When C18H16CoN14O2 in P-1 is calculated with r²SCAN+rVV10, the shortest O–H bond length is 0.97 Å, the shortest C–H bond length is 1.08 Å, the shortest C–N bond length is 1.17 Å and the shortest Co–N bond length is 2.05 Å.

We ran r2SCAN meta-GGA on Al2CuPd5 in Pbam and found that its shortest Pd–Cu bond length is 2.52 Å and its shortest Pd–Al bond length is 2.57 Å.

When K3FeO4 in Pnma is calculated with r²SCAN+U, the shortest Fe–O bond length is 1.70 Å and the shortest K–O bond length is 2.60 Å.

We ran r²SCAN+rVV10 on BrCs2Hg in Cmcm and found that its nearest-neighbour spacing d(Hg–Hg) is 3.00 Å and its shortest Cs–Br bond length is 3.56 Å.

When ordered Zr0.5Ti0.5AuGe2 in P4mm is calculated with r2SCAN meta-GGA, the nearest-neighbour spacing d(Au–Au) is 2.74 Å, the shortest Au–Ge bond length is 2.74 Å, the nearest-neighbour spacing d(Ge–Ge) is 2.74 Å, the shortest Ti–Ge bond length is 2.79 Å and the shortest Zr–Ge bond length is 2.81 Å.

When InSc4Se6 in Cmcm is calculated with r2SCAN meta-GGA, the shortest Sc–Se bond length is 2.59 Å and the shortest In–Se bond length is 2.96 Å.

We ran r²SCAN+rVV10 on C2H6ClNO4S2 in P21/c and found that its shortest C–H bond length is 1.09 Å, its shortest O–S bond length is 1.43 Å, its shortest N–S bond length is 1.71 Å and its shortest N–Cl bond length is 1.72 Å.

We ran r2SCAN meta-GGA on trinickel tetraselenide (Ni3Se4) in P-1 and found that its shortest Ni–Se bond length is 2.35 Å.